Calculated properties

- wurtzite CdSe (space group P63mc), Pb on Cd's site: HSE06 (remark: a further charge may be stable) lower end of the stable charge-state range 0.00 e
- MgAl₂O₄ spinel, Be_Mg: DD-RSH-CAM lower end of the stable charge-state range 0.00 e
- ordered Hf₀.₅Zr₀.₅O₂ (space group P-1), Pdᵢ, ordered phase of the alloy: HSE06 (remark: a lower state may be missing; this method missed its lab check) lower end of the stable charge-state range -2 e
- 1T-HfS₂ (space group P-3m1), K_Hf: r²SCAN+rVV10 with HSE06 band edges (remark: a lower state may be missing) lower end of the stable charge-state range -3 e
- ordered Mg₀.₇₅Cd₀.₂₅Te (space group P-43m), Ta_Cd, ordered phase of the alloy: HSE06 lower end of the stable charge-state range 0.00 e
- ordered ZnSe₀.₂₅S₀.₇₅ (space group P-43m), Feᵢ, ordered phase of the alloy: DD-RSH-CAM (remark: a lower state may be missing; a charge may not be stable; a further charge may be stable; this method missed its lab check) lower end of the stable charge-state range -1 e
- 2H-MoTe₂ (space group P6₃/mmc), Bi_Mo: r²SCAN+rVV10 with HSE06 band edges (remark: a charge may not be stable; this method missed its lab check) lower end of the stable charge-state range -2 e
- YAl₃N₄ (space group Cm), Re_Al, ordered-alloy cell, site 2a, N coordination number 4, mean interatomic distance to these N atoms 1.96 Å: HSE06 (remark: a charge may not be stable) lower end of the stable charge-state range -2 e
- wurtzite BeO (space group P6₃mc), Er_Be: HSE06 (remark: a charge may not be stable; this method missed its lab check) lower end of the stable charge-state range -5 e
- B20 RuSi, Auᵢ: DD-RSH-CAM (remark: a lower state may be missing; this method missed its lab check) lower end of the stable charge-state range -1 e
- ordered Mg₀.₁₂₅Zn₀.₈₇₅Se (space group F-43m), As_Mg, ordered phase of the alloy: DD-RSH-CAM lower end of the stable charge-state range -1 e
- InN, Sr_In: DD-RSH-CAM (remark: a charge may not be stable; a further charge may be stable; this method missed its lab check) lower end of the stable charge-state range -1 e